Compound, System, Method, Remark, Result
clean cubic TaN(100) in a distorted geometry, "surface Ta atom (bonded to H and 5 N; 0.6 Å below the adsorbate-free surface's top heavy atom; one of 3 alike) beside intact adsorbed trisilylamine, at a coverage of 0.65/nm²", PBEsol ΔSCF on r2SCAN+rVV10 geometries, "its lab check passed, but had no case like this; the thin slab distorts; the surface is metastable, as it has a lower form; the slab is probably too thin, so it may be 0.4 eV off; its calibration, in a metal, may not carry over; at best metastable, as a reacted form is lower; a bond of the surface opens", "core-level Ta 4f7/2 binding energy (from the Fermi level, calibrated to one measured line) 23.53 eV"
adsorbate-free Ta(110), "surface Ta atom (bonded to 10 Ta, and to Si of the adsorbate; level with the adsorbate-free surface's top heavy atom) beside reacted SiMe3Cl (split into C3H9Si (on Ta) and Cl (on Ta)), at a coverage of 0.81/nm²", RPBE ΔSCF on r2SCAN+rVV10 geometries, "its lab check passed, but had no case like this; other products may be lower", "core-level Ta 4f7/2 binding energy (from the Fermi level, calibrated to one measured line) 21.85 eV; core-level Ta 4f7/2 binding-energy shift (relative to the substrate's own line) 0.28 eV"